MoZn2Al (P4/mmm), +4.5% shear strain between [100] and [001] by DFT-PBEsol (remark: without LO-TO splitting) => top zone-centre optical mode 343 cm-1
Zn2Sn2As3Sb (C2), -2.4% biaxial strain in the (001) plane by SG4 => average volume per atom 26 Å3/atom